First-principles data

cubic BN, Asᵢ defect, charge +3 / DFT (PBEsol) / on-site spring constant k_min of arsenic in the most compliant direction 42.6 eV/Å² / As self-force constant in the principal direction of intermediate stiffness 49.0 eV/Å² / on-site IFC of As (stiffest axis) 49.0 eV/Å²
beta-Si₃N₄, As_Si defect, charge +1 / hybrid DFT (HSE06) / on-site spring constant k_min of arsenic in the most compliant direction 38.7 eV/Å² / As self-force constant in the principal direction of intermediate stiffness 42.4 eV/Å² / on-site IFC of As (stiffest axis) 45.7 eV/Å²
baddeleyite (ZrO₂), As_Zr defect, charge -1 / hybrid DFT (HSE06) / on-site spring constant k_min of arsenic in the most compliant direction 18.5 eV/Å² / As self-force constant in the principal direction of intermediate stiffness 21.7 eV/Å² / on-site IFC of As (stiffest axis) 25.3 eV/Å²
3C-SiC (space group F-43m), As_C defect, charge +1 / DFT (PBEsol) / isotropic on-site force constant of As 24.9 eV/Å²
beta-Ga2O3 (space group C2/m), As on Ga's site, octahedral Ga site, neutral / DFT (r2SCAN) / on-site spring constant k_min of arsenic in the most compliant direction 13.6 eV/Å² / As self-force constant in the principal direction of intermediate stiffness 16.6 eV/Å² / on-site IFC of As (stiffest axis) 19.2 eV/Å²
zinc-blende AlP, As_P defect, neutral / DFT (r2SCAN) / isotropic on-site force constant of As 12.1 eV/Å²
zinc-blende InAs (space group F-43m) / hybrid DFT (HSE06) / isotropic on-site force constant of As 9.8 eV/Å²
periclase (MgO), Asᵢ defect, charge +3 / DFT (PBEsol) / on-site spring constant k_min of arsenic in the most compliant direction 27.2 eV/Å² / As self-force constant in the principal direction of intermediate stiffness 27.2 eV/Å² / on-site IFC of As (stiffest axis) 38.6 eV/Å²
2H-AlN, As_N defect, neutral / DFT (r2SCAN) / on-site spring constant k_min of arsenic in the most compliant direction 22.4 eV/Å² / As self-force constant in the principal direction of intermediate stiffness 23.5 eV/Å² / on-site IFC of As (stiffest axis) 23.5 eV/Å²